DFT results

formula, space group, system, functional, result
Nb4Ge3C, P-43m, -, revTPSS, average DOS within approximately ±0.2 eV of the Fermi level 0.717 states/eV per atom
wurtzite MgO, P63mc, at 3 GPa, PBEsol, electron effective mass 0.35 m_e